Calculated properties

Crystal; Space group; Case; Method; Remark; Result
clean p(2×2)-reconstructed Si(100) surface with asymmetric (buckled) dimers after uptake of 5.1 I atoms/nm²; -; removal of one surface atom as SiI2(g), surface unit cell of 1.18 nm²; r2SCAN+rVV10; "not checked against measurements; an upper bound"; ΔE_removal at the most favorable site found, with any ligands drawn from the surface 5.45 eV
beta-Ga2O3; C2/m; Mg on Ga's site next to Sn on Ga's site, in its lowest form at each charge; DD-r2SCAN; not checked against measurements; "relaxation volume at charge +1, Fermi level at the top of the valence band 10.0 Å3; relaxation volume (charge state +1, electron reservoir at the CBM) 17.1 Å3"
C interstitial located at the Sigma 11 (113)[1-10] symmetric tilt boundary in fluorite CoSi₂; -; best interstitial site found, one segregated atom per 0.94 nm² of boundary plane; r²SCAN; "not checked against measurements; it's nearly two separate defects in one place"; segregation energy from its most stable form, which pushes one Co off its site into an interstice, in bulk CoSi2 (negative if bound) -0.83 eV
α-cristobalite SiO₂(101) with a single-silanol density of 4.9 nm⁻²; -; band of the bend of OH bonded to Ru (one mode per cell) at the reacting site after the step O-Ru(C5H5)* + H2O → O-Ru(OH)* + CpH (earlier: RuCp2 binds at O-H and loses Cp as CpH), 1.6 nm² supercell; rev-vdW-DF2; "not checked against measurements; the product may have lower forms"; surface-normal component of the infrared intensity per cell 43 km/mol
GaInZnO₄; R3m; point defect B_In, q=+3, 1 unpaired electron, B off its site, ordered cell; PBEsol (partly with r2SCAN force constants) + T-matrix; "not checked against measurements; the defect's scattering is probably a little low; a charged defect's resonance can depend on the cell's size; leaves out scattering by the defect's spin or reorientation; the real, disordered material conducts heat much less well"; lowest resonant phonon-scattering frequency, sharp or broad, from the scattering phase shifts 2.0 THz
wurtzite AlN; P63mc; Ge on Al's site next to a vacancy of N, charge +1, spin 1/2, about Cs symmetry; r2SCAN on HSE06 geometries; -; "spin population summed over all Al atoms 0.44 electrons; spin population summed over all Ge atoms 0.22 electrons; spin population summed over all N atoms 0.33 electrons"
the reaction AlH3(N(CH3)3)* → AlH2(N(CH3)3)* + H* on Mo(110) precovered with 8.0 Cl per nm²; -; 1.12 nm² cell; harmonic transition-state theory on r2SCAN+rVV10//rev-vdW-DF2; "the same calculation in rev-vdW-DF2 missed its lab check on clean surfaces' barriers; the barrier may be too high, as the path starts above the reactants' lowest state; the saddle has no imaginary mode on a rigid slab; the layer rearranges into a higher form than its reference, and a lower one may exist; may be too fast, as any rise to the separated fragments isn't counted"; common logarithm of the reaction probability per surface collision from the gas phase at 300 °C, layer blocking not included 0.0
a-In-Ga-O (cation ratio In:Ga = 1:2); -; "H atom (neighbours Ga at 1.70 Å (which has 4 O), In at 1.83 Å (4 O); nearest O at 2.25 and 2.50 Å) at an O vacancy with one H 2.4 Å away (charge 0; as H on metal; the missing O was bonded to 2 In and 1 Ga; the metals nearest to the vacant site are Ga at 1.7 Å, In at 2.0 Å, In at 2.6 Å, In at 3.1 Å and Ga at 3.5 Å)"; LAK on r2SCAN geometries; "a learned potential made the glass; this form is never the stable one in HSE06"; local s spin magnetization inside the PAW sphere 0.006 electrons
substitutional N on an O site with added F near the amorphous Al₂O₃/amorphous InGaZnO₄ interface; -; 2.5 angstroms inside the InGaZnO₄ (amorphous) from interface 1; HSE; one site in one model; integrated spin density in charge state +4 0.00 μ_B
bismuth adatom on iridium (100); -; -; RPBE; the same calculation in r2SCAN+rVV10 missed its lab check on metal adatoms; adatom adsorption energy E_ads (gas-phase atom as zero, negative if bound) -4.593 eV
a-Ga-Zn-O (cation ratio Ga:Zn = 2:1); -; "Zn atom (neighbours O at 1.93, 1.95 and 1.96 Å; nearest metal Zn at 2.86 Å; 1.76 Å from the defect) at an O vacancy (charge +1; the missing O was bonded to 2 Ga and 2 Zn; nearest metals Zn at 1.8 Å, Zn at 1.8 Å, Ga at 2.1 Å, Ga at 2.4 Å and Ga at 3.5 Å)"; r²SCAN; "not checked against measurements; a learned potential made the glass; the isotropic part lacks core polarization; this form is never the stable one in HSE06"; "A_iso(⁶⁷Zn) 98.0 MHz; smallest-magnitude principal component of the zinc-67 hyperfine interaction 91.0 MHz; principal ⁶⁷Zn HFCC (middle in magnitude) 93.0 MHz; zinc-67 principal hyperfine parameter A of largest magnitude 111 MHz"
reaction Al(dmap)(CH3)* → Al(dmap)* + CH3* on Al/Cu-terminated θ-CuAl2(101); -; dmap: 1-dimethylamino-2-propoxide; RPBE//rev-vdW-DF2; this method puts whole depositions too far uphill; ΔE_rxn (species adsorbed separately) 0.19 eV
β-Si₃N₄; -; point defect Hg_Si, charge 0, spin 1, about Cs symmetry, nucleus: N with 2 Si at 1.73 Å and 1 Hg at 2.16 Å, with the most spin; HSE; -; site-projected net spin of p character (PAW sphere) 0.492 electrons
corundum (Al₂O₃); -; F_O-Mg_Al, charge +1, spin 1/2, about C1 symmetry, nucleus: Al with 6 O at 1.82 to 2.08 Å, 2.08 Å from the atom with the most spin; DD-PBE0 on HSE06 geometries; HSE06, which gave the structure, may spread the hole too far; "²⁷Al quadrupolar coupling constant 4.19 MHz; atomic spin population (Voronoi partitioning) -0.005 electrons"
monoclinic ZrO2; P21/c; Cu on Zr's site, net spin 1 μB at charge 0 and 0 μB at charge -1; r²SCAN; "the spin is unsure; from an extrapolated curve; such barriers missed their lab check, and real ones can be far lower"; Marcus barrier for electron capture in charge state 0 1.61 eV
wurtzite GaN; P6₃mc; Ca_Ga-Fᵢ, charge -1, C1 symmetry, local vibrational mode: the 4th highest of 9, mostly of atoms other than the defect's F, in a phonon gap; r²SCAN; its lab check passed, but had no case like this; "harmonic vibrational wavenumber 506 1/cm; harmonic frequency ω with nitrogen-15 substituted for one nitrogen-14 atom at a distance of 2.42 Å from the defect's fluorine 494 1/cm"